| Crystal | System | Theory | Remark | Result |
|---|---|---|---|---|
| the reaction CH3N(C)CH3* → N(CH3)2* + C* on Al/Ni-terminated NiAl(110) | - | rev-vdW-DF2 | this method missed its lab check | activation barrier from the adsorbed reactant 0.93 eV |
| breakdown of Ru(PF2)(PF3)2 already adsorbed on ruthenium (0001) into Ru(PF3)2* and PF2* | - | RPBE//rev-vdW-DF2 | - | activation barrier from the adsorbed reactant 0.79 eV |
| loss of one I atom from adsorbed SiICH3 to the surface, forming SiCH3* and I*, on Si-terminated MoSi2(112) in the tetragonal phase | - | rev-vdW-DF2 | this method missed its lab check; the saddle is mainly another motion than the bond's breaking | activation barrier from the adsorbed reactant 0.12 eV |
| dissociation step *RhCl(CO)2 → *RhCl(CO) + *CO on H/Rh(111) with 11.9 H atoms per nm² already on the surface | 1.01 nm² cell | rev-vdW-DF2 | this method missed its lab check on clean surfaces' barriers | activation barrier from the adsorbed reactant 0.17 eV; energy of the transition state relative to the gas-phase reactant -2.61 eV; energy of the transition state less that on the clean surface, both relative to the gas 0.67 eV |
| the reaction CH2CCH2* → CH2CCH* + H* on Al-terminated θ-CuAl2(001) | - | rev-vdW-DF2 | this method missed its lab check; the surface itself rearranges | activation barrier from the adsorbed reactant 1.35 eV; energy of the transition state relative to the gas-phase reactant -0.80 eV |
| MoO2Br2* → MoO2Br* + Br* on Mo(110) precovered with 5.3 H/nm² | 1.12 nm² cell | rev-vdW-DF2 | this method missed its lab check on clean surfaces' barriers; it may split as it lands | activation barrier from the adsorbed reactant 0.44 eV |
| reaction cyclo[CCHCHCHCH]* → CHCHCHCHC* on Ni/Si-terminated NiSi(010) (axes b < a < c) | - | optB88-vdW//rev-vdW-DF2 | the same calculation in rev-vdW-DF2 missed its lab check | activation barrier from the adsorbed reactant 1.49 eV |
| reaction Ni(CH3C(O)CHC(CH2)O)(acac)* → Ni(acac)* + CH3C(O)CHC(CH2)O* on Si-terminated NiSi2(111) | acac: acetylacetonate | optB88-vdW//rev-vdW-DF2 | the same calculation in rev-vdW-DF2 missed its lab check; the barrier may be too low, as DFT didn't follow the whole path; the barrier may be far too high, as the path may not begin at the reactant's lowest pose | activation barrier from the adsorbed reactant 0.74 eV |
| TiF4(ads) → TiF3(ads) + F(ads) on TiSi2(111) (C54 phase, Si termination, Ti precoverage 17.6 nm⁻²) | 1.36 nm² cell | rev-vdW-DF2 | this method missed its lab check on clean surfaces' barriers; the program warned about an electronic state; the saddle has no imaginary mode on a rigid slab | activation barrier from the adsorbed reactant 0.12 eV |
| decomposition of chemisorbed or physisorbed CH2CCHC to surface-bound CHCCHC and H on Al/Ir-terminated IrAl(110) | - | optB88-vdW//rev-vdW-DF2 | the same calculation in rev-vdW-DF2 missed its lab check | activation barrier from the adsorbed reactant 0.89 eV |
| RuH2(PF3)* → RuH2* + PF3* on Al-terminated RuAl(100) | - | rev-vdW-DF2 | this method missed its lab check | activation barrier from the adsorbed reactant 1.72 eV |
| splitting of an adsorbed CO species into atomic C and atomic O, both adsorbed on Ir(211) | - | RPBE//rev-vdW-DF2 | - | activation barrier from the adsorbed reactant 2.54 eV; energy of the transition state relative to the gas-phase reactant 0.39 eV |
| W(OH)(a) → W(a) + OH(a) on the (110) face of tungsten | - | optB88-vdW//rev-vdW-DF2 | the same calculation in rev-vdW-DF2 missed its lab check | activation barrier from the adsorbed reactant 0.85 eV |